Computed values

Li2SrSiS4 in No. 121 | TASK | calculated offset of the lowest direct gap above the band gap from the TASK meta-GGA: 0.00 eV
ZnVO2(PO4) in No. 1 | TASK | calculated offset of the lowest direct gap above the band gap from the TASK meta-GGA: 0.09 eV
RbBe2F5 in No. 5 | TASK | calculated offset of the lowest direct gap above the band gap from the TASK meta-GGA: 0.00 eV
Na2Li4Br3Cl3 in P3m1 | TASK | calculated offset of the lowest direct gap above the band gap from the TASK meta-GGA: 0.00 eV